First-principles data

HSE06 on r2SCAN geometries gives an In atom (neighbours O at 2.05, 2.11, 2.14, 2.22 and 2.23 Å; nearest metal In at 3.22 Å; 2.34 Å from the defect) at an O vacancy (charge +2; the missing O was bonded to 4 In; nearest metals In at 2.2 Å, In at 2.3 Å, In at 2.3 Å, In at 2.5 Å and In at 3.6 Å) in amorphous InGaO_x (In/Ga = 2/1) (remark: such values missed their lab check, which had only other elements; a learned potential made the glass; the sign means little, as η is near 1) a quadrupole coupling C_Q of ¹¹⁵In of -312 MHz and a field-gradient asymmetry η of 0.96. RPBE on rescaled r2SCAN geometries predicts that a substrate-free layer, 3.15 nm thick, parallel to the (100) plane of Al2Pt (Fm-3m) (21 atomic layers, Al-terminated on both sides, T = 300 K, transport along [001]) (remark: not checked against measurements) has a ballistic conductance per width (Fermi level shifted by -0.2 eV) of 33.2 G₀/nm, a ballistic conductance per width (Fermi level shifted by -0.1 eV) of 32.8 G₀/nm, a ballistic conductance per width (Fermi level shifted by +0.1 eV) of 32.1 G₀/nm and a ballistic conductance per width (Fermi level shifted by +0.2 eV) of 32.8 G₀/nm. r2SCAN meta-GGA gives a Pt_{Zr} center in Zr (P63/mmc) a magnetic moment of Pt of 0 μB, a relaxation volume of -13.7 Å³ and a shortest Pt-Zr distance of 3.07 Å. r2SCAN meta-GGA predicts that the F_{i}-Sr_{Hf} complex in monoclinic HfO2 (defect charge of -3) has a Bader charge of O (one atom 3.6 Å from the defect's centre) of -1.35 e, a Bader charge of O (one atom 3.7 Å from the defect's centre) of -1.35 e and a Bader charge of O (one atom 4.0 Å from the defect's centre) of -1.27 e.